ordered Ga$_{0.8}$Al$_{0.2}$Sb in No. 44 was studied in GGA-PBEsol (remark: doubtful: the gap is so narrow that the bands may be inverted), where its hole mass (harmonic mean over directions) equals 0.046 m_e.
TiPdGe in No. 216 was studied in HSE, where its formation energy equals -0.74 eV/atom.
TiTaNbMo3 in Cmm2 was studied in PET-MAD-S 1.6 (machine-learned potential), where its bulk modulus equals 154 GPa.
LuAu4In in Cmmm was studied in HSE, where its volume equals 19.3 Å³/atom.
CsCdCuSe2 in Cmme was studied in GGA-PBEsol, where its transverse speed of sound in a polycrystal equals 1.311 km/s and its elastic Debye temperature equals 142.8 K.
MgAgBr$_3$ in No. 148 was studied in GGA-PBEsol, where its hole mass (harmonic mean over directions) equals 1.112 m_e, its shear modulus (Hill average) equals 6.41 GPa, its Young's modulus (Hill average) equals 17.01 GPa, its elastic constant C11 equals 51.90 GPa and its elastic constant C12 equals 25.82 GPa.
Measurements on unstrained Ti3N4 (phase not stated) find an optical gap of 0.93 eV. Within r²SCAN0, titanium(IV) nitride in No. 12 (in the Hf$_3$N$_4$ lattice) is found to have a calculated band gap of 2.28 eV.
Within GGA-PBEsol, GaAlInB2N5 in Cm (-2.4% biaxial strain in the (001) plane) is found to have a calculated smallest direct gap of 1.919 eV.
TaPSe in Immm was studied in BEEF-vdW, where its formation energy equals -0.61 eV/atom.
Within GGA-PBEsol, V$_6$In$_2$N in No. 225 is found to have a formation energy of -0.26 eV/atom.
Within PBEsol0, SrCaSn in No. 216 is found to have a Poisson's ratio (Hill average) of 0.236, a longitudinal speed of sound in a polycrystal of 4.049 km/s, a transverse speed of sound in a polycrystal of 2.381 km/s and an elastic Debye temperature of 233.1 K.
Within HSE, LuNi$_4$Au in No. 216 is found to have a volume of 13.5 Å³/atom.
V$_2$Ti$_2$CN in No. 6 was studied in WC (remark: doubtful: it includes the strain energy of another functional's geometry), where its formation energy equals -1.03 eV/atom.
Ta$_2$Ga in No. 194 was studied in HSE, where its volume equals 16.8 Å³/atom.
Within DD-RSH-CAM, Ga$_2$AlBP$_4$ in No. 38 (-1.5% strain applied along the [010] axis) is found to have a calculated band gap of 1.65 eV.
ordered Ga$_{0.25}$Al$_{0.75}$N in No. 38 was studied in r²SCAN, where its volume equals 10.7 Å³/atom.